Computed values

crystal & system & method & remark & result \\
\hline
amorphous indium gallium zinc oxide with an atomic ratio of In:Ga:Zn = 1:1:2 & O atom (bonded to 2 In and 2 Zn; 3.87 Å from the defect) at interstitial H (charge +1; as a hydroxyl; nearest metals Ga at 2.4 Å, Zn at 2.5 Å, Ga at 2.7 Å, Zn at 2.8 Å and In at 2.9 Å) & DFT (r2SCAN) & not checked against measurements; a learned potential made the glass; without the cell's charged background, about 0.2 eV higher per unit of positive charge; with the core hole its sign may differ & initial-state O 1s core-level shift (CLS) from the mean O binding energy in the defect-free film 0.17 eV; initial-state chemical shift of the O 1s XPS binding energy from the same atom's defect-free value 0.09 eV \\
non-crystalline Ga-Zn oxide of metal composition Ga:Zn = 1:1 & O atom (bonded to 2 Ga and 2 Zn; 2.94 Å from the defect) at an O vacancy holding one H (charge +1; as H on metal; the missing O was bonded to 1 Ga and 2 Zn; nearest metals Zn at 1.7 Å, Zn at 2.0 Å, Ga at 2.9 Å, Ga at 3.0 Å and Ga at 3.4 Å) & DFT (r2SCAN) & not checked against measurements; a learned potential made the glass; without the cell's charged background, about 0.2 eV higher per unit of positive charge; with the core hole its sign may differ & initial-state O 1s core-level shift (CLS) from the mean O binding energy in the defect-free film 0.89 eV; initial-state chemical shift of the O 1s XPS binding energy from the same atom's defect-free value 0.01 eV \\
amorphous indium gallium zinc oxide with an atomic ratio of In:Ga:Zn = 1:4:1 & O atom (bonded to 3 Ga; 2.75 Å from the defect) at an O vacancy (charge +2; the missing O was bonded to 2 Ga and 1 Zn; nearest metals Ga at 2.2 Å, Zn at 2.5 Å, Ga at 2.9 Å, Ga at 3.0 Å and Ga at 3.2 Å) & DFT (r2SCAN) & not checked against measurements; a learned potential made the glass; includes a lasting rearrangement of the glass; without the cell's charged background, about 0.2 eV higher per unit of positive charge; with the core hole its sign may differ & initial-state O 1s core-level shift (CLS) from the mean O binding energy in the defect-free film 0.43 eV; initial-state chemical shift of the O 1s XPS binding energy from the same atom's defect-free value 0.31 eV \\
non-crystalline In-Zn oxide of metal composition In:Zn = 1:1 & O atom (neighbours In at 2.06 Å (which has 5 O), In at 2.08 Å (5 O), In at 2.36 Å (6 O), In at 2.51 Å (6 O)), quenched structure 5, no defects & DFT (r2SCAN) & not checked against measurements; a learned potential made the glass & initial-state O 1s core-level shift (CLS) from the mean O binding energy in the defect-free film -0.08 eV \\
non-crystalline In-Ga oxide of metal composition In:Ga = 1:5 & O atom (bonded to 3 Ga; 2.59 Å from the defect) at an O vacancy holding one H (charge -1; as H on metal; the missing O was bonded to 3 Ga; nearest metals Ga at 1.4 Å, Ga at 1.9 Å, Ga at 2.0 Å, Ga at 3.2 Å and Ga at 3.5 Å) & DFT (r2SCAN) & not checked against measurements; a learned potential made the glass; metals trap two of the electrons, and in HSE06 such forms are almost never as stable as charge +1; without the cell's charged background, about 0.2 eV higher per unit of positive charge; with the core hole its sign may differ & initial-state O 1s core-level shift (CLS) from the mean O binding energy in the defect-free film 0.50 eV; initial-state chemical shift of the O 1s XPS binding energy from the same atom's defect-free value -0.02 eV \\
non-crystalline Ga-Zn oxide of metal composition Ga:Zn = 1:5 & O atom (bonded to 2 Ga; to 2 Ga and 1 Zn without the defect; 3.12 Å from the defect) at interstitial H (charge -1; as a hydroxyl; nearest metals Ga at 2.4 Å, Zn at 2.6 Å, Zn at 2.7 Å, Zn at 2.8 Å and Zn at 2.8 Å) & DFT (r2SCAN) & not checked against measurements; a learned potential made the glass; metals trap two of the electrons, and in HSE06 such forms are almost never as stable as charge +1; includes a lasting rearrangement of the glass; without the cell's charged background, about 0.2 eV higher per unit of positive charge; with the core hole its sign may differ & initial-state O 1s core-level shift (CLS) from the mean O binding energy in the defect-free film -0.54 eV; initial-state chemical shift of the O 1s XPS binding energy from the same atom's defect-free value -0.85 eV \\
amorphous indium gallium zinc oxide with an atomic ratio of In:Ga:Zn = 2:1:3 & O atom (neighbours Ga at 1.82 Å (which has 4 O), Zn at 1.90 Å (4 O), In at 2.21 Å (6 O), In at 2.63 Å (6 O)), quenched structure 3, no defects & DFT (r2SCAN) & not checked against measurements; a learned potential made the glass & initial-state O 1s core-level shift (CLS) from the mean O binding energy in the defect-free film 0.24 eV \\
non-crystalline In-Zn oxide of metal composition In:Zn = 1:3 & O atom (bonded to 1 In and 3 Zn; 2.91 Å from the defect) (the higher in shift of 2 such) at an O vacancy holding two H (charge 0; as two H on metals; the missing O was bonded to 4 Zn; nearest metals Zn at 1.7 Å, Zn at 2.0 Å, Zn at 2.5 Å, Zn at 3.1 Å and Zn at 3.4 Å) & DFT (r2SCAN) & not checked against measurements; a learned potential made the glass; includes a lasting rearrangement of the glass; with the core hole its sign may differ & initial-state O 1s core-level shift (CLS) from the mean O binding energy in the defect-free film 0.44 eV; initial-state chemical shift of the O 1s XPS binding energy from the same atom's defect-free value 0.22 eV \\